nickel monosilicide, (100)-oriented film, roughly 8 angstroms thick by PBEsol (remark: doubtful) → near-Fermi-level density of states (DOS, window half-width ≈ 0.2 eV) 0.551 states/eV per atom
Nb1 O1 Se1 [P6_3mc, #186], 2D sheet, number of layers: 1 by LDA → near-Fermi-level density of states (DOS, window half-width ≈ 0.2 eV) 1.181 states/eV per atom
Co1 Fe4(001) surface [I4/mmm, #139], 21.4 Å thick film by PBE → near-Fermi-level density of states (DOS, window half-width ≈ 0.2 eV) 0.849 states/eV per atom, spin polarization near the Fermi level -36.93 %, maximum local spin moment 2.916 μB
V2Al5 [P4/mbm], (100) surface, 4.5 Å film by PBE → near-Fermi-level density of states (DOS, window half-width ≈ 0.2 eV) 1.386 states/eV per atom
vanadium disulfide(100) surface [P4_2/mnm, #136], 17.0 Å thick film by PBE → near-Fermi-level density of states (DOS, window half-width ≈ 0.2 eV) 0.827 states/eV per atom
Al5 Ni1(100) surface [C2/m, #12], 20.0 Å thick film by r²SCAN → near-Fermi-level density of states (DOS, window half-width ≈ 0.2 eV) 0.378 states/eV per atom
barium monosilicide(100) surface [Cmcm, #63], 7.4 Å thick film by BLYP → near-Fermi-level density of states (DOS, window half-width ≈ 0.2 eV) 0.836 states/eV per atom
As3 Br3 Sb4 [C2/m, #12] by r2SCAN+D3(BJ) → near-Fermi-level density of states (DOS, window half-width ≈ 0.2 eV) 0.108 states/eV per atom
Ge1 Mn3(111) surface [Pm-3m, #221], 8.3 Å thick film by PBE → near-Fermi-level density of states (DOS, window half-width ≈ 0.2 eV) 1.188 states/eV per atom, spin polarization near the Fermi level 1.37 %, maximum local spin moment 2.244 μB
vanadium dioxide, (100)-oriented film, roughly 9 angstroms thick by PBEsol+U → near-Fermi-level density of states (DOS, window half-width ≈ 0.2 eV) 0.247 states/eV per atom, spin polarization near the Fermi level 100 %, maximum local spin moment 1.432 μB
cobalt aluminide, (110)-oriented film, approximately 10 Å thick, with Ga on the outermost Al sites by PBE → near-Fermi-level density of states (DOS, window half-width ≈ 0.2 eV) 0.595 states/eV per atom, spin polarization near the Fermi level -3.92 %, maximum local spin moment 0.139 μB
Bi2 Ca1 [Cmcm, #63] by PBEsol → near-Fermi-level density of states (DOS, window half-width ≈ 0.2 eV) 0.379 states/eV per atom
CdSnP2 [R3m], (11-20) surface, 6.2 Å film by PBEsol (remark: doubtful) → near-Fermi-level density of states (DOS, window half-width ≈ 0.2 eV) 0.206 states/eV per atom
Al4 Co1(001) surface [I4/m, #87], 5.7 Å thick film by PBEsol (remark: doubtful) → near-Fermi-level density of states (DOS, window half-width ≈ 0.2 eV) 0.989 states/eV per atom
AgAl3 [C2/m] by PBEsol → near-Fermi-level density of states (DOS, window half-width ≈ 0.2 eV) 0.321 states/eV per atom
Mn2CdSi [P4/mmm], (110) surface, 7.7 Å film by rVV10 → near-Fermi-level density of states (DOS, window half-width ≈ 0.2 eV) 0.727 states/eV per atom, spin polarization near the Fermi level -10.24 %, maximum local spin moment 2.661 μB